r2SCAN predicts that P2PtRh3 [P-4m2] has an intrinsic resistivity at 300 K of 4.9 micro-ohm cm.
r2SCAN predicts that PtTl2 [Fm-3m] has an intrinsic resistivity at 300 K of 10.9 micro-ohm cm.
PBEsol predicts that InSSeTa [P3m1] has an intrinsic resistivity at 300 K of 51.0 micro-ohm cm.
r2SCAN predicts that CaZn2 [Imma] has an intrinsic resistivity at 300 K of 21.1 micro-ohm cm.
r2SCAN gives HHgSc [P4/nmm] an intrinsic resistivity at 300 K of 60.0 micro-ohm cm.
r2SCAN predicts that Be2Pt3Sr [P6/mmm] has an intrinsic resistivity at 300 K of 8.5 micro-ohm cm.
PBEsol predicts that LaGaSi [I41md] has an intrinsic resistivity at 300 K of 52.6 micro-ohm cm.
r2SCAN predicts that NRe2 [P6_3/mmc] has an intrinsic resistivity at 300 K of 22.0 micro-ohm cm.
r2SCAN gives Rb2Au2Cd [Immm] an intrinsic resistivity at 300 K of 18.7 micro-ohm cm.
r2SCAN predicts that KAlSn [P4/nmm] has an intrinsic resistivity at 300 K of 59.8 micro-ohm cm.
PBEsol predicts that SrPdH [P4/mmm] has an intrinsic resistivity at 300 K of 8.8 micro-ohm cm.
r2SCAN gives GeTeTh2 [R-3m] an intrinsic resistivity at 300 K of 29.1 micro-ohm cm.
PBEsol gives AsCuHfSi [P4/nmm] an intrinsic resistivity at 300 K of 16.8 micro-ohm cm.
r2SCAN gives B6ThZr2 [P6/mmm] an intrinsic resistivity at 300 K of 8.1 micro-ohm cm.
r2SCAN gives Al4NiY [Cmcm] an intrinsic resistivity at 300 K of 17.8 micro-ohm cm.
r2SCAN predicts that InRh2Y [Fm-3m] has an intrinsic resistivity at 300 K of 16.0 micro-ohm cm.